According to r²SCAN+rVV10, a surface Rh atom (bonded to 9 Rh, and to C of the adsorbate; level with the adsorbate-free surface's top heavy atom; one of 6 alike) beside the adsorbed product of the step AlMe2* → AlMe* + Me* (earlier: AlMe3 monomer dissociates at its bond to Me) on adsorbate-free Rh (111) facet (surface concentration Γ = 1.01 nm⁻²) (remark: the product may have lower forms) has a shortest Rh-Rh bond distance of 2.65 Å, a max. Rh-Rh bond distance of 2.71 Å and a d(Rh–C_ads) of 2.27 Å.